## a-InGaZnO$_{4}$ (cooling rate 270 K/ps), O atom (neighbours Ga at 1.87 Å (which has 5 O), Zn at 1.90 Å (4 O), In at 2.05 Å (6 O)), lower-energy rearrangement of defect-free quenched sample 5, with a broadening of 1 eV, photon energies calibrated to the peak measured for ZnO
r2SCAN with half a core hole results
remark: such values missed their lab check; a learned potential made the glass
onset of the O K-edge absorption (where the cross-section reaches 0.25 Mb): 532.50 eV
centroid of the O K-edge absorption (over 528 to 548 eV): 538.99 eV
peak energy of the O K-edge absorption (1st of 3 peaks): 535.0 eV
peak energy of the O K-edge absorption (2nd of 3 peaks): 538.1 eV
peak energy of the O K-edge absorption (3rd of 3 peaks): 541.4 eV

## interstitial Cl in amorphous In-Ga-Zn oxide (In:Ga:Zn = 5:1:6), mean over sites
HISS results
remark: a learned potential made the glass; not checked against measurements; a lower hop is often missed; one hop doesn't show how mobile it is
lowest single-hop barrier (charge -1, Cl moves to another place): 1.59 eV

## H$_{3}$PO$_{4}$-induced splitting of SiF$_{3}$-OSiH$_{3}$ (SiO$_{2}$ model cluster) at its Si–O bond under aqueous conditions, microsolvated with 1 extra H2O, 1 mol·L⁻¹ etchant, associative (via adduct)
B3LYP-D4/C-PCM results
remark: this method missed its lab check
Gibbs energy rise at 25 °C (between the two points that set ωB97M-V's barrier): 66.6 kJ/mol

## F-decorated O vacancy near the interface of amorphous La$_{2}$O$_{3}$ on amorphous SiO$_{2}$, d$_{int}$ = 3.1 Å (in a-La$_{2}$O$_{3}$, from interface #1)
DFT-r2SCAN results
remark: one site in one model; not checked against measurements
binding energy (positive if bound) relative to a free F atom (charge +1 before and after): 7.21 eV
binding energy (positive if bound) relative to a free F atom (charge 0 before and after): 7.20 eV

## amorphous In-Ga-Zn oxide (In:Ga:Zn = 2:3:1), O atom (bonded to 3 In; 3.77 Å from the defect) at interstitial H (charge +1; as a hydroxyl; nearest metals Ga at 2.4 Å, Ga at 2.5 Å, Ga at 2.6 Å, In at 2.8 Å and Zn at 2.8 Å)
DFT-r2SCAN results
remark: such values missed their lab check; a learned potential made the glass
quadrupole coupling C_Q of ¹⁷O: 4.43 MHz
field-gradient asymmetry η: 0.84

## MoO$_{2}$I$_{2}$(ads) → MoO$_{2}$I(ads) + I(ads) on Mo(110) at a C precoverage of 8.9 nm⁻², supercell area of 1.12 nm²
r2SCAN+rVV10//rev-vdW-DF2 results
remark: the same calculation in rev-vdW-DF2 missed its lab check on clean surfaces' barriers; the surface itself rearranges; the layer rearranges into a higher form than its reference, and a lower one may exist; the layer has a lower arrangement that the search missed; may include a further rebuilding of the surface
reverse activation barrier from the separately adsorbed products: 0.40 eV

## 1.56 at.% Be-substituted Ge (Fd-3m, impurity density 6.8×10²⁰ cm⁻³), periodic arrangement of neutral dopant atoms, undoped bulk r2SCAN cell dimensions, without spin-orbit coupling, E$_{CBM}$ evaluated at L
LAK on r2SCAN geometries results
remark: the same calculation in HSE06 missed its lab check
theoretical change in the band gap (undoped host with as many holes in jellium): 0.007 eV
rise of the absorption edge (undoped host with as many holes in jellium): 0.859 eV
optical effective mass (undoped host with as many holes in jellium): 0.329 m_e
unscreened plasma energy (undoped host with as many holes in jellium): 2.39 eV

## an α-In2Se3-type monolayer of AlInSe2Te (Se-Al-Te-In-Se from the bottom), the polar form is the one with its fourfold metal below, in a form with sixfold metals and the middle anion centred (AbCaB), on the polar form's lattice
r2SCAN+rVV10 results
remark: not checked against measurements
energy relative to the polar form: 72.37 meV per 5-atom cell

## gas-phase reaction WOCl$_{4}$ + CH$_{3}$C(O)OH → WO(CH$_{3}$C(O)O)Cl$_{3}$ + HCl
transition-state theory with Eckart tunneling on r2SCAN-D4//ωB97X-D3(BJ) results
remark: the same calculation in ωB97M-V missed its lab check on rates; overstated, as the saddle lies below the reactants
log10 of the rate constant in cm³ molecule⁻¹ s⁻¹ (100 °C, high-pressure limit): -12.7
log10 of the rate constant in cm³ molecule⁻¹ s⁻¹ (200 °C, high-pressure limit): -13.1
log10 of the rate constant in cm³ molecule⁻¹ s⁻¹ (300 °C, high-pressure limit): -13.3
log10 of the rate constant in cm³ molecule⁻¹ s⁻¹ (400 °C, high-pressure limit): -13.4

## clean, OH-free siloxane surface of α-quartz SiO$_{2}$(0001), reaction Ta(NMe2)5 → Ta(NMe2)4* + NMe2* (dissociative adsorption), cell area 1.44 nm²
HSE06-D3(BJ)//r2SCAN+rVV10 results
remark: not checked against measurements
adsorption energy before reaction (negative if bound): -0.85 eV

## N-doped Si$_{3}$Ge (P-4m2, 3.12% of Ge sites substituted, 3.8×10²⁰ cm⁻³), ordered alloy, periodic array of neutral dopants, at the undoped r2SCAN lattice, a competing form, site symmetry -42m
DFT-r2SCAN results
remark: not checked against measurements
energy relative to the preferred form with site symmetry m: 0.23 eV
mean nearest-neighbor distance of N: 2.045 Å
displacement of N from the lattice site: 0.00 Å

## gas-phase reaction WCl$_{5}$I + HI → WCl$_{4}$I$_{2}$ + HCl
ωB97M-V//ωB97X-D3(BJ) results
remark: this method missed its lab check on activation energies
activation enthalpy at 298 K (from separated reactants, singlet path): 110.5 kJ/mol

## RuAl(110) with 4.0 Cl per nm² on its terrace, etch step *RuCl + *Cl → RuCl2(g) (the Ru is an adatom, and takes Cl from the terrace), 1.00 nm² supercell
RPBE//r2SCAN+rVV10 results
remark: not checked against measurements; its electronic state is in doubt; r2SCAN+rVV10's magnetism here may be an artefact; the product is barely a minimum
reverse barrier (from the adsorbed products): 0.08 eV

## the aqueous oxidation of the Si-Si bond of Si(OH)3-SiH2CH3 (a cluster model of carbon-doped silicon) by peracetic acid, 3 further explicit waters, etchant at 1 mol/L, multistep oxidation
PBE0-D3(BJ)/SMD//B3LYP-D4 results
remark: this method missed its lab check
Gibbs energy of the reactant complex relative to the separated reactants (25 °C): 18.7 kJ/mol
Gibbs energy of the first transition state relative to the separated reactants (Si-O forms and H transfer, 25 °C): 72.4 kJ/mol
Gibbs energy of the first intermediate relative to the separated reactants (adduct, 25 °C): 61.6 kJ/mol
Gibbs energy of the second intermediate relative to the separated reactants (adduct, 25 °C): 46.3 kJ/mol
Gibbs energy of the third transition state relative to the separated reactants (Si-O forms, Si-Si breaks, O-O breaks and H transfer, 25 °C): 61.2 kJ/mol
Gibbs energy of the product complex relative to the separated reactants (25 °C): -531.1 kJ/mol

## OH-terminated amorphous Al$_{2}$O$_{3}$ (7.2 OH nm⁻²), N atom (bonded to 2 C and Zr; accepting an H bond from O) of intact adsorbed ZrCp(NMe2)3, surface concentration Γ = 0.45 nm⁻²
HSE06 ΔSCF on r2SCAN+rVV10 geometries results
remark: not checked against measurements; one small patch, and a learned potential made the glass; the surface is metastable, as it has a lower form; at best metastable, as a reacted form is lower; a bond of the surface opens
core-level N 1s binding-energy shift (relative to N bonded to 2 C and Zr in gaseous ZrCp(NMe2)3, a mean over 3 such atoms): 0.27 eV

## Si-N bond breaking by 2 HF (aqueous, Si3N4 cluster model Si(NH$_{2}$)(OH)$_{2}$-N(SiH$_{3}$)$_{2}$), 1 M pre-complexed etchant, +3 explicit H2O, associative route
LC-ωPBE-D3(BJ)/SMD//B3LYP-D4 results
remark: this method missed its lab check; the change with temperature is unreliable; probably overstates the barrier, as another protonated group would leave first; ωB97M-V's Si-N barriers are far below those from measured etch rates
log10 of the Eyring rate per bond in s⁻¹ (80 °C, 1 mol/L of preassociated etchant): 7.4

## Mo at the Si site near the interface of a-SiO$_{2}$ on ML MoS$_{2}$, 3.1 Å into the amorphous SiO2 from interface 2, at a site bonded to 4 O, Fermi level at the VBM of monolayer MoS2, against bcc Mo and Si
HISS results
remark: one site in one model; includes a wider rearrangement of the stack; a hybrid's energy for a metal is a doubtful reference; not checked against measurements
formation energy (charge 0): 3.69 eV

## ordered Mg$_{0.25}$Zn$_{0.75}$Se in P$\bar{4}$3m, As dopant on a Se site (AsSe), alloy with an ordered atomic arrangement
DFT-HSE06 results
remark: a charge may not be stable; the host's gap may be too narrow; not checked against measurements
transition level above valence band (+2/+1): 0.06 eV
transition level below conduction band (+2/+1): 2.58 eV

## cubic SrTiO$_{3}$ (Pm-3m) doped with Ta on 6.25% of the Ti sites (1.0×10²¹ cm⁻³), neutral dopants on a regular lattice, r2SCAN cell of the dopant-free crystal, SOC off
HSE06 on r2SCAN geometries results
remark: not checked against measurements; forms that distort the whole host were lower
shift on doping of the lowest level into which the valence band edge splits: -0.183 eV
spectral weight of the lowest level into which the valence band edge splits: 10 %
shift on doping of the second-lowest level into which the valence band edge splits: -0.066 eV
spectral weight of the second-lowest level into which the valence band edge splits: 89 %

## GaMe3 adsorbed on β-Si3N4(10-10) with 4.5 NH2 and 4.5 NH per nm², not dissociated, surface concentration 0.76E14 cm-2
rev-vdW-DF2//r2SCAN+rVV10 results
remark: not checked against measurements
adsorption energy (negative if bound): -1.05 eV

## baddeleyite-type HfO$_{2}$, Zr dopant on a Hf site neighboring Cu at an interstitial site ($\mathrm{Zr_{Hf}}$–$\mathrm{Cu_{i}}$), charge +2, spin 1/2, about C1 symmetry, nucleus: Zr with 7 O at 2.04 to 2.26 Å, part of the defect, 3.8 Å from the atom with the most spin
DFT-HSE06 results
remark: hardly checked against measurements for such a metal; the isotropic part is numerically unsure by about 3 MHz; the isotropic part lacks core polarization
isotropic ⁹¹Zr hyperfine coupling a: -1.38 MHz

## Ru substituting for Ni at the (111) twin boundary in MnP-type NiSi, 0.88 solute atoms per nm²
PBEsol + Landauer transport results
remark: the same calculation in r2SCAN missed its lab check on pure metals' clean boundaries; may not be converged
specific resistance added to the clean boundary's: 0.070 fΩ m²
specific resistance: 1.54 fΩ m²
mean electron reflection probability: 48.9 %
Landauer conductance per area: 0.3174 ×10¹⁵ S/m²

## one additional N atom incorporated in an amorphous W$_{36}$Si$_{14}$N$_{50}$ matrix, averaged over cells
DFT-r2SCAN results
remark: not checked against measurements; the glass itself settled at a site, which makes this unsure; a learned potential made the glass
zero-point correction to the solution energy at the most stable site (from N2 gas): 0.04 eV

## gas-phase formation of IrH$_{4}$F$_{2}$ and SiH$_{3}$F from IrH$_{3}$F$_{3}$ and SiH$_{4}$ via ligand exchange
CCSD(T)//ωB97X-D3(BJ) results
remark: not checked against measurements; DFT didn't confirm the whole path; a species has a lower, rearranged form; strong spin-orbit coupling is left out; a species is a high-lying quartet, not what would really form; its basis overbinds saddles with such heavy atoms, so the barrier is probably too low
transition-state enthalpy at 298 K (relative to the separated reactants, quartet path, step 1 of 2): -43.5 kJ/mol